First-principles data

A sheet of GeBi2Te4 (space group R-3m) (1 layer) was studied in rev-vdW-DF2, where its ionization energy equals 5.37 eV.
Within DFT-PBE, HgIn (space group R-3m, #166) (remark: doubtful: the k-mesh, or the interpolation on it, may be too coarse) is found to have an electronic density of states near the Fermi level (within about 0.4 eV) of 0.383 states/eV per atom.
SnW3O8 (space group Immm, #71) was studied in DFT (LDA), where its electronic density of states near the Fermi level (within about 0.4 eV) equals 0.422 states/eV per atom.
Within DFT-PBE, AuCu3Sn4 (space group P2/m, #10) is found to have an electronic density of states near the Fermi level (within about 0.4 eV) of 0.366 states/eV per atom.
A P dopant on a S site (PS) (site 3 of 4) in ordered Hg0.25Zn0.75S (space group Pm, #6) (1-in-16 substitution, +2% biaxial epitaxial strain on (010), i.e. {11-20} referred to the hexagonal parent cell) was studied in DFT-PBEsol, where its a equals 6.490 Å, its lattice parameter b equals 3.765 Å, its c equals 6.861 Å, its average distance from the dopant site to its 4 nearest neighbors equals 2.312 Å and its ΔV_atom/V_atom equals -0.493 %.
Within MS2, a two-dimensional crystal of ordered GaSe0.5S0.5 (remark: doubtful) is found to have a conduction band minimum below the vacuum level of 3.74 eV.
Within DFT-PBE, Al substituting for Ge (site 2 of 5) in SiGe7 (space group Amm2) (1 in 28) is found to have an a of 4.053 Å, a lattice parameter b of 8.110 Å, a c of 11.43 Å, an average distance from the dopant site to its 4 nearest neighbors of 2.482 Å and a ΔV_atom/V_atom of -0.085 %.
Within DFT-r2SCAN, ScInN2 (space group R-3m) is found to have an a of 3.253 Å and a c of 31.61 Å.